According to r2SCAN+rVV10, tetragonal AgGaSiSe4 (I-4, No. 82) (T = 300 K) has a third- to second-order force ratio F_3/F_2 in percent at classical thermal displacements of 18, a % of heat-carrying phonon scattering from 4ph processes of 14 and a tunnelling contribution as a percentage of thermal conductivity of 3.
According to r2SCAN, rhombohedral NaTmS2 (R-3m, No. 166) (T = 600 K) has a third- to second-order force ratio F_3/F_2 in percent at classical thermal displacements of 28, a % of heat-carrying phonon scattering from 4ph processes of 16 and a tunnelling contribution as a percentage of thermal conductivity of 6.
At the r2SCAN level, ZnBeGe2N4 (I-4) (at 300 K) shows a third- to second-order force ratio F_3/F_2 in percent at classical thermal displacements of 13, a % of heat-carrying phonon scattering from 4ph processes of 2 and a tunnelling contribution as a percentage of thermal conductivity of 0.00.
At the r2SCAN level, orthorhombic Ca3BCNCl2 (Pnma, No. 62) (T = 300 K) shows a third- to second-order force ratio F_3/F_2 in percent at classical thermal displacements of 17, a % of heat-carrying phonon scattering from 4ph processes of 11 and a tunnelling contribution as a percentage of thermal conductivity of 11.